* a-GeO2, reaction Ge-O + NH3 → Ge-NH2 + H-O of one molecule with one Ge-O bond, for one 1.75 Å Ge–O bond chosen for its low-energy transition state, attacked Ge coordinated by 4 O, leaving O by 2 Ge, Ge–O–Ge angle 160°: r2SCAN+rVV10 (remark: this method missed its lab check on reaction energies; a learned potential made the glass; the product is barely a minimum) reaction energy (from the free gas and the empty glass, negative if favourable) -0.27 eV
* Sr+Ge co-substituted AlN in the zinc blende structure (cation site fractions: Sr 25%, Ge 25%), fully relaxed, single Al24Sr12Ge12N48 SQS: r2SCAN+rVV10 volume per cation site 25.47 Å³
* RuSi (Pm-3m), Li diffusion by exchange with a vacancy, Si-site substitutional–vacancy pair, vacancy also on the Si site: DFT-r2SCAN (remark: not checked against measurements; activation energies built on it missed their lab check) migration barrier (in all three dimensions) 2.28 eV, top of the highest hop in which the guest moves (above the lowest guest-vacancy pair) 2.28 eV
* C_O point defect close to the interface of amorphous SiO2 on amorphous InGaZnO4, at a depth of 1.7 Å in amorphous InGaZnO4 from interface 1: DFT-r2SCAN (remark: one site in one model; one charge is only metastable; includes a wider rearrangement of the stack; an unsure charge correction; its depth differs with its charge; the same calculation in HSE06 missed its lab check) transition level above valence band of amorphous InGaZnO4 (+6/+5) 2.94 eV
* AlV2C (P63/mmc), MAX phase, (10-10)[-12-10] shear, other stresses relaxed: DFT-PBEsol (remark: the same calculation in r2SCAN missed its lab check) ideal shear strength (first peak of the true stress) 24.9 GPa
* N-decorated O vacancy near the interface of amorphous Al2O3 on amorphous InGa3Zn2O8, at a depth of 1.1 Å in amorphous InGa3Zn2O8 from interface 1: DFT-r2SCAN (remark: one site in one model; a lower structure may be missing; the passivant doesn't stay bonded at the defect; includes a wider rearrangement of the stack; an unsure charge correction; not checked against measurements) binding energy (positive if bound) relative to a free N atom (Fermi level at the VBM of amorphous InGa3Zn2O8) 4.69 eV
* 6-atom niobium cluster supported on bare β-Mo2N(001), without surface reaction: DFT-PBEsol (remark: the same calculation in r2SCAN+rVV10 missed its lab check; rests on an intact structure that is metastable against reacting with the surface) energy of the heaped or upright form less the flat-lying form 0.41 eV
* NiCl on Ni/Si-terminated NiSi(111) with 5.2 preadsorbed CH3 per nm², 1.16 nm² of surface per periodic cell: RPBE//rev-vdW-DF2 (remark: the same calculation in rev-vdW-DF2 missed its lab check on clean surfaces) formation energy (against Ni(s), HCl(g) and H2(g)) -0.59 eV, change in adsorption energy from the clean surface (positive if weaker) 1.02 eV
* an O dangling bond (backed by two Hf) near the interface of amorphous HfO2 on monolayer WS2, 1.2 Å into the amorphous HfO2 from interface 2: r2SCAN+rVV10 (remark: one site in one model; one charge is only metastable; the defect moves or rebonds away from this site; the same calculation in HSE06 missed its lab check) transition level above valence band of monolayer WS2 (+1/-1) -0.20 eV
* RuCl4 adsorbed on Ru(0001) precovered with 7.9 NH per nm², 1.02 nm² cell: optB88-vdW//rev-vdW-DF2 (remark: the same calculation in rev-vdW-DF2 missed its lab check on clean surfaces; it may split as it lands) change in adsorption energy from the clean surface (positive if weaker) 1.37 eV
* zinc-blende GaP, Cu at the Ga position (Cu_Ga), charge -1, spin 1/2, about C1 symmetry, nucleus: P with 1 Cu at 2.30 Å and 3 Ga at 2.34 to 2.36 Å, 2.3 Å from the atom with the most spin: PBEsol on HSE06 geometries (remark: the isotropic part lacks core polarization; in a test radical the isotropic part was over 25% off the all-electron value) isotropic ³¹P hyperfine coupling a 163 MHz, axial ³¹P hyperfine coupling b (A∥ = a + 2b) 60.9 MHz
* MoC (P-6m2), Si diffusion by exchange with a vacancy, C-site substitutional–vacancy pair, vacancy also on the C site: DFT-r2SCAN (remark: not checked against measurements) solute-vacancy binding energy (positive if they attract) 0.19 eV
* amorphous In-Ga-O with In:Ga = 1:2, O atom (bonded to 3 Ga; 3.43 Å from the defect) at an O vacancy holding one H (charge +1; as H on metal; the missing O was bonded to 3 Ga; nearest metals Ga at 1.6 Å, Ga at 2.8 Å, Ga at 2.9 Å, In at 3.1 Å and Ga at 3.5 Å): HSE06 on r2SCAN geometries (remark: such values missed their lab check; a learned potential made the glass) quadrupole coupling C_Q of ¹⁷O 5.59 MHz
* gas-phase dissociative ionization e⁻ + GaCl2(iPr-amd) → GaCl2 + iPr-amd⁺ (rearranged) + 2 e⁻, iPr-amd: N,N'-diisopropylacetamidinato: ωB97M-V//ωB97X-D3(BJ) (remark: not checked against measurements) thermochemical threshold energy at 0 K 9.78 eV
* Ge substituting for Al at the Σ5 (310)[001] symmetric tilt grain boundary in θ-CuAl2, one solute atom per 0.91 nm²: RPBE (remark: not checked against measurements) Rice-Wang change in the work of separation per solute atom (negative if embrittling) (solute left where the cleavage finds it) -0.28 eV
* gas-phase ligand exchange between HfCl4 and BBr3 to form HfBrCl3 and BBr2Cl: r2SCAN-D4//ωB97X-D3(BJ) (remark: not checked against measurements) transition-state enthalpy at 298 K (relative to the separated reactants, singlet path, step 1 of 2) 13.4 kJ/mol
* SiH2(NEt2)2 adsorbed on Si0.5Ge0.5(100), with OH on each dimer's Si and H on its Ge, on alternate sides of the row, non-dissociative adsorption, θ = 0.41 nm⁻²: RPBE-D3//r2SCAN+rVV10 (remark: not checked against measurements; one random arrangement of the alloy) adsorption energy (negative if bound) -0.81 eV
* initially bare Mo(110), then modified (added S: 1.2 per nm²), recoil ejection of S from the surface, kick along the outward normal to the S atom, which has 4 S-Mo bonds to the surface and is outermost, 0.84 nm² cell at 0 K, one trajectory after a recoil of 6.759 eV: r2SCAN molecular dynamics rise of the S (at 8.59 fs) 0.53 Å, rise of the S (at 18.82 fs) 1.06 Å, rise of the S (at 32.4 fs) 1.58 Å, rise of the S (at 47.91 fs) 2.02 Å, rise of the S (at 72.15 fs) 2.53 Å, rise of the S (at 101.88 fs) 3.00 Å
* β-Ga2O3, Ca–vacancy defect pair (Ca_Ga–V_O), charge 0, spin 1/2, on the O site with 3 Ga at a mean 1.91 Å and the Ga site with 6 O at a mean 2.00 Å, about C1 symmetry, nucleus: O with 4 Ga at 1.86 to 2.07 Å, 1.86 Å from the atom with the most spin: r2SCAN on HSE06 geometries (remark: this charge is never the stable one) quadrupole coupling eQVzz/h of ¹⁷O -2.40 MHz, net spin on the atom (in its Voronoi cell) 0.043 electrons
* La at an W site in a-Ni55W45, mean across local environments, one per site: PBEsol on r2SCAN geometries (remark: not checked against measurements; a learned potential made the glass; only 1 site gave a value) substitution energy (against bulk La and bulk W) 1.29 eV
* Si-O bond cleavage of cluster Si(CH2NH2)(OH)2-OSiH3 (modelling a low-k film or a silane monolayer) by aqueous F⁻, 3 additional explicit water molecules, 1 M etchant, associative mechanism: ωB97M-V/SMD//B3LYP-D4 (remark: this method missed its lab check) Gibbs energy barrier at 25 °C (largest rise from the reactants or any minimum reached first) 57.9 kJ/mol, log10 of the Eyring rate per bond in s⁻¹ (25 °C, 1 mol/L of etchant) 2.6, log10 of the second-order Eyring rate constant per bond in L mol⁻¹ s⁻¹ (25 °C, dilute limit) 2.6
* reaction Co(tmeda)Cl2* → CoCl2* + tmeda* on Co/Si-terminated CoSi(100) precovered with 20.5 Co per nm², 1.56 nm² cell, tmeda: tetramethylethylenediamine: RPBE//rev-vdW-DF2 (remark: may include the slab's own magnetism; only an estimate, as no saddle converged; the top lies below the separated reactants or products) energy of the transition state relative to the gas-phase reactant -1.18 eV
* wurtzite InN (P63mc), B on In's site, charge +1, 1 unpaired electron, B relaxed off the site, no free-carrier scattering, 1e20 defects/cm³: PBEsol (partly with r2SCAN force constants) + T-matrix and Boltzmann transport (remark: the same calculation in r2SCAN missed its lab check on dopants that give free carriers; the defect's scattering is probably a little low; leaves out scattering by the defect's spin or reorientation; from a small supercell, whose images affect the defect strongly; the host's gap nearly or wholly closes in this functional; sensitive to a small gap between the defect's levels) mean phonon-defect scattering rate from the force-constant change alone (0.5 THz) 0.049 ns⁻¹, mean phonon-defect scattering rate from the force-constant change alone (1 THz) 0.82 ns⁻¹, mean phonon-defect scattering rate from the force-constant change alone (1.5 THz) 5.1 ns⁻¹, mean phonon-defect scattering rate from the force-constant change alone (2 THz) 23 ns⁻¹, mean phonon-defect scattering rate from the force-constant change alone (3 THz) 66 ns⁻¹, mean phonon-defect scattering rate from the force-constant change alone (4 THz) 75 ns⁻¹
* Ti in the symmetric tilt Σ3(112)/[1-10] GB of fcc Ir, replacing Ir at the most open boundary site, coverage of one solute atom per 0.72 nm²: DFT-r2SCAN (remark: this method missed its lab check) segregation energy from a substitutional site in bulk Ir (negative if bound) 0.30 eV